First-principles data

[r2SCAN ΔSCF] amorphous InGaZnO4, Zn atom (with a share of the trapped electrons; neighbours O at 2.03, 2.04 and 2.13 Å; nearest metal Ga at 2.56 Å; 1.8 Å from the defect) at an O vacancy (charge 0; the missing O was bonded to 1 In, 1 Ga and 1 Zn; nearest metals Ga at 1.7 Å, Zn at 1.8 Å, In at 2.4 Å, Zn at 3.2 Å and In at 3.4 Å) (remark: not checked against measurements; a learned potential made the glass): core-level Zn 2p binding-energy shift (relative to its element's mean in the defect-free film) = -0.14 eV
[HSE06 ΔSCF on r2SCAN geometries] amorphous multicomponent oxide with In, Ga and Zn cations in a mole ratio of 3:1:1, Zn atom (neighbours O at 2.00, 2.03 and 2.04 Å; H at 1.70 Å; nearest metal Zn at 3.08 Å; 1.7 Å from the defect) at an O vacancy holding two H (charge 0; as two H on metals; the missing O was bonded to 1 In and 3 Zn; nearest metals Zn at 1.9 Å, Zn at 2.1 Å, In at 2.1 Å, Zn at 2.8 Å and Zn at 3.3 Å) (remark: not checked against measurements; a learned potential made the glass): core-level Zn 2p binding-energy shift (relative to its element's mean in the defect-free film) = 0.28 eV
[PBEsol ΔSCF on HSE06 geometries] a-HfO2 on a-In3GaZn2O8, Zn atom (bonded to 4 O at 2.04 to 2.13 Å; 1.9 Å from the defect's centre; 1.6 Å into the amorphous In3GaZn2O8 from the interface) at an O vacancy (charge 0; 1.6 Å into the amorphous In3GaZn2O8 from the interface) in a stack (remark: atoms' shifts narrowly missed their lab check; one small model of the interface): core-level Zn 2p binding-energy shift (relative to the same atom without the defect) = 0.01 eV, initial-state part of the Zn 2p shift (relative to the same atom without the defect) = 0.70 eV, final-state (screening) part of the Zn 2p shift (relative to the same atom without the defect) = -0.69 eV
[HSE06 ΔSCF on r2SCAN geometries] zincite (OZn), gold dopant on a zinc site, charge +1, atom: Zn with 3 O at 1.90 Å, 5.4 Å from the defect (remark: such values missed their lab check, which had only other elements): core-level Zn 2p binding-energy shift (relative to the perfect crystal) = 1.25 eV
[HSE06 ΔSCF on r2SCAN geometries] amorphous In-Ga-Zn oxide (In:Ga:Zn = 1:1:2), Zn atom (neighbours O at 1.83, 1.91 and 2.20 Å; H at 1.65 Å; nearest metal Ga at 2.74 Å; 1.65 Å from the defect) at an O vacancy holding one H (charge +1; as H on metal; the missing O was bonded to 1 In and 3 Zn; nearest metals Zn at 1.8 Å, In at 2.1 Å, Zn at 2.3 Å, Zn at 2.5 Å and Zn at 3.6 Å) (remark: not checked against measurements; a learned potential made the glass; without the cell's charged background, about 0.2 eV higher per unit of positive charge): core-level Zn 2p binding-energy shift (relative to its element's mean in the defect-free film) = 0.37 eV
[LAK ΔSCF on r2SCAN geometries] amorphous multicomponent oxide with In, Ga and Zn cations in a mole ratio of 1:3:2, Zn atom (neighbours O at 1.98, 2.00, 2.02 and 2.07 Å; nearest metal Ga at 3.03 Å), defect-free, quenched sample 3 (remark: not checked against measurements; a learned potential made the glass): core-level Zn 2p binding-energy shift (relative to its element's mean in the defect-free film) = -0.18 eV
[HSE06 ΔSCF on r2SCAN geometries] amorphous In-Ga-Zn oxide (In:Ga:Zn = 1:3:6), Zn atom (with a share of the trapped electrons; neighbours O at 1.89 and 1.97 Å; nearest metal Ga at 2.37 Å; 2.52 Å from the defect) at an O vacancy holding one H (charge -1; as H on metal; the missing O was bonded to 2 Ga and 1 Zn; nearest metals Ga at 1.8 Å, Zn at 2.0 Å, Ga at 2.4 Å, Zn at 2.5 Å and Zn at 3.1 Å) (remark: not checked against measurements; a learned potential made the glass; it may ionize in a larger cell; metals trap two of the electrons, and in HSE06 such forms are almost never as stable as charge +1; without the cell's charged background, about 0.2 eV higher per unit of positive charge): core-level Zn 2p binding-energy shift (relative to its element's mean in the defect-free film) = -0.20 eV
[PBEsol ΔSCF on HSE06 geometries] a-HfO2 on a-InGaZnO4, Zn atom (bonded to 5 O at 1.96 to 2.27 Å; 2.7 Å from the defect's centre; 0.3 Å into the amorphous InGaZnO4 from the interface) at an O vacancy with added H (charge +3; 0.2 Å into the amorphous InGaZnO4 from the interface) in a stack (remark: atoms' shifts narrowly missed their lab check; one small model of the interface; includes a wider rearrangement of the stack; atoms move off their sites; the passivant doesn't stay bonded at the defect): core-level Zn 2p binding-energy shift (relative to the mean line inside the amorphous InGaZnO4 without the defect) = -0.18 eV, initial-state part of the Zn 2p shift (relative to the mean line inside the amorphous InGaZnO4 without the defect) = -0.19 eV, final-state (screening) part of the Zn 2p shift (relative to the mean line inside the amorphous InGaZnO4 without the defect) = 0.01 eV